Computed values

Formula	Symmetry	Functional	Remark	Result
trigonal Cs2MnF6	P-3m1, trigonal	HSE06 hybrid DFT	-	calculated band gap 5.4 eV
tetragonal CrNi6Sb	P4/mmm, tetragonal	r2SCAN meta-GGA	doubtful: the cells may be in different spin or electronic states, so their differences needn't come from the stated change	density of states within about 0.2 eV of the Fermi energy 0.970 states/eV per atom; degree of spin polarisation around EF 36.42 %; largest single-site spin moment (m_max) 2.731 μB
NbNi7	Fm-3m	DFT (PBEsol)	-	net magnetic moment μ 0.1 μB per atom
tetragonal KAgZn2F6	P4/mmm, tetragonal	HSE06 hybrid DFT	-	me* 0.54 m_e